Simulation summary

[r2SCAN+rVV10] SrCd2Sb2 (P-3m1): root mean square atomic displacement (Sr, ∥ c, 298 K) = 0.114 angstrom, u_rms,⊥c(Sr, 298 K) = 0.120 angstrom, root mean square atomic displacement (Cd, ∥ c, 298 K) = 0.136 angstrom, u_rms,⊥c(Cd, 298 K) = 0.127 angstrom, root mean square atomic displacement (Sb, ∥ c, 298 K) = 0.113 angstrom, u_rms,⊥c(Sb, 298 K) = 0.112 angstrom